{"compound": "adsorbed HI on a fluorinated monoclinic HfO2 (-111) surface carrying 18.3 F atoms per nm²", "system": "molecular adsorption, coverage 0.76 nm⁻²", "method": "r2SCAN+rVV10", "remark": "the surface is metastable, as it has a lower form; a bond of the surface opens", "d_min(I_ads-Hf_surf) [Å]": 3.55, "maximum change in I–H bond length upon adsorption [Å]": 0.007}
{"compound": "amorphous InGaZnO4 of low density (4.75 g/cm³)", "system": "O atom (bonded to 2 In, 1 Ga and 1 Zn; 2.77 Å from the defect) at an O vacancy holding one H (charge +1; as H on metal; the missing O was bonded to 2 In and 1 Zn; nearest metals In at 1.7 Å, In at 2.4 Å, Ga at 3.1 Å, Zn at 3.3 Å and In at 3.6 Å)", "method": "DFT (r2SCAN)", "remark": "not checked against measurements; a learned potential made the glass; without the cell's charged background, about 0.2 eV higher per unit of positive charge; with the core hole its sign may differ", "initial-state chemical shift of the O 1s binding energy from its mean in the defect-free film [eV]": 0.05, "initial-state O 1s core-level shift (CLS) from the same atom's binding energy in the pristine structure [eV]": 0.02}
{"compound": "α-cristobalite SiO2(101) with a single-silanol density of 4.9 nm⁻²", "system": "band of the rock of CH3 bonded to N (mixed with the antisymmetric deformation of CH3 bonded to N; the highest in wavenumber of 5 such; one mode per cell) at the reacting site after the step O-H* + SiMe2(NMe2)2 → O-SiMe(NMe2)2* + CH4, 1.6 nm² surface cell", "method": "r2SCAN+rVV10", "remark": "the product may have lower forms", "proportion of the band due to the named motion [%]": 49}
{"compound": "clean Mo(110)", "system": "S atom (bonded to 4 Mo of the surface) of reacted COS (split into CO (on Mo) and S (on Mo)), areal coverage of 0.89 per square nanometer", "method": "r2SCAN ΔSCF on r2SCAN+rVV10 geometries", "remark": "not checked against measurements; other products may be lower", "S 2p3/2 binding energy shift relative to S bonded to C in gas-phase COS (work function of the adsorbate-free surface added) [eV]": -4.45, "initial-state contribution to the S 2p3/2 core-level shift relative to S bonded to C in gas-phase COS, with the work function of the adsorbate-free surface added [eV]": -0.29, "final-state relaxation contribution to the S 2p3/2 chemical shift from sulfur bonded to carbon in the free COS molecule, vacuum-referenced by adding the adsorbate-free surface's work function [eV]": -4.16}
{"compound": "gas-phase dissociative ionization e⁻ + CuH(vtms) → Cu(vtms)⁺ (rearranged) + H + 2 e⁻", "system": "vtms: vinyltrimethylsilane", "method": "B2GP-PLYP-D3(BJ)//ωB97X-D3(BJ)", "remark": "not checked against measurements", "thermochemical threshold at 0 K [eV]": 8.95}
{"compound": "a free-standing (110) film of 4 cation layers cut from tetragonal (P42/nmc) ZrO2", "system": "indexed on a 3.6 × 3.6 × 5.2 Å cell, with 2 H2O taken up on each face per 26 Å² cell", "method": "r2SCAN+rVV10", "remark": "not checked against measurements", "out-of-plane distance between metal-ion layers 1 and 2, numbered from each free surface and averaged over the two [Å]": 2.542, "out-of-plane distance between metal-ion layers 2 and 3, numbered from each free surface and averaged over the two [Å]": 2.536}
{"compound": "otherwise H-passivated (110) surface of Si", "system": "band of the antisymmetric Si-Cl stretch of Cl bonded to Si (one mode per cell) at the reacting site after the step SiH2Cl2(g) → SiHCl2* + H* (at two bonded surface atoms (bare Ge and bare Ge)), 1.3 nm² surface cell", "method": "DFT (PBEsol)", "remark": "not checked against measurements; the product may have lower forms; rough, from few k-points", "integrated IR absorption intensity per cell, summed over both in-plane polarisations [km/mol]": 150}
{"compound": "NbAl3", "space_group": "I4/mmm", "system": "F bound to the Al vacancy, energetically preferred site on the Al sublattice", "method": "r2SCAN+rVV10 on rescaled r2SCAN geometries", "remark": "not checked against measurements", "log10 of the vacancy-to-host-atom ratio at which half of the fluorine is trapped at 100 °C": -21.8, "log10 of the vacancy-to-host-atom ratio at which half of the fluorine is trapped at 400 °C": -12.4, "log10 of the vacancy-to-host-atom ratio at which half of the fluorine is trapped at 800 °C": -8.1}
{"compound": "bare β-Si3N4(10-10)", "system": "surface N atom (bonded to H and 2 Si; 0.1 Å below the adsorbate-free surface's top heavy atom) beside reacted HF (split into F (on Si) and H (on N)), coverage 0.76 per nm²", "method": "HSE06 ΔSCF on r2SCAN+rVV10 geometries", "remark": "its lab check passed, but had no case like this; other products may be lower", "EB(N 1s) (adsorbate-free surface E_vac = 0, calibrated to one experimental line) [eV]": 403.45, "ΔBE(N 1s) vs. the substrate peak [eV]": -0.14}
{"compound": "gas-phase reaction HfCp2Me2 + NH3 → HfCpMe2(NH2) + CpH", "method": "ωB97M(2)//PBE0-D3(BJ)", "remark": "not checked against measurements", "heat of reaction at 298 K (ΔH, negative if exothermic) [kJ mol⁻¹]": 104.0}
{"compound": "L11 PtCu", "space_group": "R-3m", "method": "r2SCAN with spin–orbit coupling + Boltzmann transport", "remark": "the same calculation in r2SCAN missed its lab check", "ρa(373 K), phonon-limited [micro-ohm cm]": 4.52, "ρc(373 K), phonon-limited [micro-ohm cm]": 8.10, "direction-averaged phonon-limited resistivity at 373 K [micro-ohm cm]": 5.30}
{"compound": "InP", "system": "O_P, charge 0, spin 1/2, about Td symmetry, nucleus: P with 4 In at 2.56 to 2.57 Å, 8.32 Å from the atom with the most spin, mean of 12 alike", "method": "r2SCAN on HSE06 geometries", "local spin population from Voronoi analysis [electrons]": 0.007}